hexagonal gadolinium(III) oxide (space group P-3m1), Mo substituting for Gd, 1 in 12 by r2SCAN -> net spin magnetic moment per cell 80 Bohr magnetons, maximum local spin moment 6.765 Bohr magnetons